First-principles data

With DD-PBE0 on HSE06 geometries, we obtain for the Ni interstitial adjacent to a substitutional Zn atom in diamond cubic Si (charge 0, spin 1, about C3v symmetry, nucleus: Zn with 4 Si at 2.26 to 2.52 Å and 1 Ni at 2.30 Å, part of the defect, 2.3 Å from the atom with the most spin) (remark: the ground state is unsure; the isotropic part lacks core polarization) an isotropic part of the zinc-67 hyperfine coupling of -4.85 MHz and a ⁶⁷Zn anisotropic hyperfine constant b (A∥ = a + 2b) of -3.58 MHz.